Simulation summary

HfNi4As2, (001) film, thickness: approx. 8 Å, indexing: ordered cell, substitution: Pt for outermost Ni; DFT-HSE06; vacuum work function 5.00 eV
Cd2HgSTe2 (Imm2), (010) surface, 6.7 Å film; DFT-r2SCAN; E_vac − E_CBM 4.37 eV
Pb5S4Se (Immm, orthorhombic), (1 0 0)-oriented surface, film thickness 4.3 Å; DFT-PBE; surface energy γ 0.17 J/m²
delafossite PdCoO2 (R-3m), (11-20) surface, 5.6 Å film; DFT-PBEsol; DOS near EF (about ±0.2 eV) 0.662 states/eV per atom; spin polarization near EF -37.49 %; largest atomic spin magnetic moment 1.388 μ_B
zhangpeishanite (BaFCl), (1 0 0)-oriented surface, film thickness 8.7 Å; PBE0@PBE; valence band maximum below the vacuum level 7.71 eV
TaNb3Sb4 (Pmm2, orthorhombic), neutral antimony on the tantalum site, 32-atom supercell, referenced to the pure elements; DFT-PBEsol (remark: doubtful: it includes the strain energy of another functional's geometry); energy of formation 2.06 eV
HfSSe (P3m1, trigonal), sheet, N = 3 layers; DFT-PBE; computed bandgap 0.54 eV
Cd8S4Se3Te (Pm, monoclinic), neutral missing selenium atom (site 1 of 3), 32-atom simulation cell; DFT-r2SCAN; computed widest band gap in the vicinity of the Fermi level 0.771 eV; computed energy of the lowest unoccupied state relative to the highest occupied state 0.771 eV
GaAl2SbAs2 (I-4m2, tetragonal), (1 0 0)-oriented surface, film thickness 4.2 Å; DFT-PBE; E_vac − E_CBM 3.90 eV
Hf4ZnSi (I422, tetragonal); PET-OMAD-S (machine-learned potential); V/N 18.5 Å³/atom
Tl2VCS (P-6m2, hexagonal), (11-20)-oriented surface, film thickness 3.5 Å; DFT (LDA); E_vac − E_CBM 3.64 eV
TiMo2CrB4 (Amm2), neutral N interstitial, 24-atom cell; AM05; DOS near EF (about ±0.4 eV) 0.510 states/eV per atom; net spin magnetisation per cell 0.001 μ_B; largest atomic spin magnetic moment 0.001 μ_B
TiTaSi4 (F222); DFT-r2SCAN; DOS near EF (about ±0.4 eV) 0.271 states/eV per atom
FeB-type titanium monosilicide (Pnma, orthorhombic), neutral missing titanium atom, titanium-rich, 32 atoms/cell; DFT-PBE; energy of formation 3.23 eV
HfTi4N5 (Immm, orthorhombic); DFT-PBEsol; DOS near EF (about ±0.2 eV) 0.415 states/eV per atom
TaWMo (I4mm, tetragonal), (1 0 0)-oriented surface, film thickness 7.9 Å; r2SCAN+rVV10; vacuum work function 4.16 eV
CaV2O6 (C2/m), (010) surface, 3.7 Å film; DFT-PBE; computed bandgap 2.54 eV
Na4Mg2SeS3 (Fmm2, orthorhombic); DFT-PBEsol; computed bandgap 2.56 eV
Ru2Co3AgAl6 (P-3m1); DFT-PBE; DOS near EF (about ±0.4 eV) 0.461 states/eV per atom; spin polarization near EF -3.73 %; largest atomic spin magnetic moment 0.575 μ_B
W2Ag (P-3m1), (11-20) surface, 11.6 Å film; EAM (force field); surface energy γ 1.72 J/m²
NbSnS4 (P2/m, monoclinic); DFT (LDA); DOS near EF (about ±0.2 eV) 0.442 states/eV per atom
As2Si3O9 (P6_3/m, hexagonal), sheet, N = 2 layers; PET-OMAD-S+D3(BJ) (machine-learned potential); cleaving energy 0.65 J/m²
O3-LiMoO2, (11-20)-oriented surface, film thickness 6.9 Å; revPBE; vacuum work function 3.37 eV
GeSi2O6 (C2, monoclinic), neutral silicon on the germanium site, 36-atom simulation cell; DFT-PBEsol; computed widest band gap in the vicinity of the Fermi level 4.841 eV; computed energy of the lowest unoccupied state relative to the highest occupied state 4.841 eV
PtTe (R-3m, rhombohedral), neutral missing platinum atom, 28-atom supercell at -1% equibiaxial strain parallel to (0001), Te-rich growth conditions; DFT-PBEsol (remark: doubtful: it includes the strain energy of another functional's geometry); energy of formation 1.30 eV
Zn6WTeN8 (Pm, monoclinic), carbon replacing nitrogen (site 3 of 6), with 6.25% carbon; DFT-PBE; net spin magnetisation per cell 1 μ_B; largest atomic spin magnetic moment 0.518 μ_B
CrAsBr (R3m, rhombohedral), neutral arsenic on the bromine site (site 1 of 2), 24-atom simulation cell; WC (remark: doubtful: the moment doesn't fit the electron count, so bands are partly filled on this k-mesh); net spin magnetisation per cell 14.88 μ_B; largest atomic spin magnetic moment 2.370 μ_B
WSeTe (R3m, rhombohedral), sheet, N = 4 layers; DFT (LDA) (remark: doubtful); E_vac − E_CBM 3.32 eV
HfTi2Ta3N6 (Pmm2, orthorhombic); DFT (LDA); DOS near EF (about ±0.4 eV) 0.420 states/eV per atom
Sc2InN3 (C2/m, monoclinic); DFT-PBEsol; V/N 11.6 Å³/atom
Hf3ZrN4 (Pmmm, orthorhombic), carbon replacing nitrogen (site 1 of 3), with 25% carbon; DFT-r2SCAN; DOS near EF (about ±0.4 eV) 0.268 states/eV per atom
AlAs (aluminum arsenide), (110) film, thickness: approx. 14 Å; revPBE+D3; E_vac − E_CBM 4.29 eV